Simulation summary

| crystal | space group | expt. | method | G-modulus [GPa] | Young's modulus of elasticity [GPa] |
|---|---|---|---|---|---|
| monoclinic AlHI2 | P21 | - | r2SCAN+rVV10 | 5 | 12 |
| tetragonal Ni8Y3Ge8 | I4/mmm | - | DFT (r2SCAN) | 46 | 124 |
| tetragonal BiAlLa4Te2 | P4/mmm | - | DFT (r2SCAN) | 27 | 69 |
| tetragonal Hf3Sr4O10 | I4/mmm | - | DFT (r2SCAN) | 91 | 228 |
| trigonal ReNiSbO7 | P-3 | - | r2SCAN+U+rVV10 | 37 | 92 |
| BeAl2O4 | Pnma | shear modulus = 158.58 GPa (olivine, 298 K, Hill average from single-crystal constants, ultrasonic pulse), Young's modulus = 446 GPa | DFT (r2SCAN) | 165 | 402 |
| Ag4Au4As | I4/mmm | - | DFT (r2SCAN) | 21 | 59 |
| hexagonal Ge | P6122 | Ge (Fd-3m): shear modulus = 55.7 GPa (isotropic average), Young's modulus = 131.9 GPa (298 K) | r2SCAN+rVV10 | 44 | 107 |
| orthorhombic HfSm2N3 | Immm | - | DFT (r2SCAN) | 95 | 237 |
| orthorhombic Bi2SeS2 | Pnma | - | r2SCAN+rVV10 | 17 | 43 |
| BiMgSbO6 | P321 | - | r2SCAN+rVV10 | 83 | 212 |
| hexagonal Ta3GaSe6 | P6322 | - | DFT (r2SCAN) | 28 | 67 |
| monoclinic Y4Sb3O | C2/m | - | DFT (r2SCAN) | 32 | 79 |
| monoclinic BiAsO4 | P21/c | - | DFT-PBEsol | 42 | 109 |
| HfTiC | P63/mmc | - | DFT-PBEsol | 96 | 237 |
| trigonal CsGaS2O8 | P-3 | - | r2SCAN+rVV10 | 29 | 68 |
| tetragonal Ir2Hf2Y | I4/mmm | - | DFT (r2SCAN) | 35 | 98 |
| BaTe2O6 | Cmcm | - | DFT (r2SCAN) | 38 | 100 |
| cubic Zn3Ni2Si | Fd-3m | - | DFT (r2SCAN) | 72 | 186 |
| Ti5PtB8 | P-6m2 | - | DFT (r2SCAN) | 156 | 385 |
| cubic InCuIrY | F-43m | - | DFT (r2SCAN) | 35 | 97 |
| cubic AlHfAu2 | Fm-3m | - | DFT (r2SCAN) | 25 | 70 |
| tetragonal AlPt2Hf2Sb | P-4m2 | - | DFT (r2SCAN) | 73 | 189 |
| triclinic LiCr4Tc(CO)20(C2HNF2)3(CN)F2 | P1 | - | r2SCAN+rVV10 | 6 | 17 |